DFT results

## Ti3Co5Al3 [P3m1]
GGA-PBE results
density ρ: 5.98 g/cc
cohesive energy of the solid: 5.24 eV atom⁻¹

## LiSiON [P3m1]
HSE results
computed VBM–CBM gap: 6.0 eV